Simulation summary

* adsorbed Cl₂ on a bare β-Ga₂O₃ (010) surface, intact molecule, surface coverage 0.73 nm^-2: r2SCAN+rVV10 (remark: the surface is metastable, as it has a lower form; at best metastable, as a reacted form is lower in r2SCAN+rVV10) shortest interfacial Cl-Ga bond, adsorbate Cl to substrate Ga 2.46 Å, largest change in chlorine-chlorine bond length on adsorption 0.108 Å